formula & symmetry & system & functional & remark & result \\
\hline
MoCu$_{5}$ & Cmmm, #65 & - & BEEF-vdW & - & formation energy 0.26 eV/atom \\
C$_{2}$N$_{2}$Te$_{3}$ & Pnma, #62 & +1.2% biaxial strain in the (100) plane & rVV10 & - & energy relative to the unstrained cell 0.572 meV/atom; mean in-plane stress, positive in tension 0.292 GPa \\
Mo$_{2}$As$_{2}$P & Imm2, #44 & Imm2 order with 10% unlike pairs & r2SCAN meta-GGA & - & density 7.248 g/cm³; mean distance to the nearest neighbour 2.398 Å; lattice constant a 3.393 Å; lattice constant b 17.10 Å; lattice constant c 5.887 Å \\
MnAl2TiO6 & R3 & -1% biaxial strain in the (0001) plane & GGA-PBEsol & not the ground state & largest spin moment on one atom 4.002 μB; energy relative to the unstrained cell 2.786 meV/atom; mean in-plane stress, positive in tension -4.791 GPa \\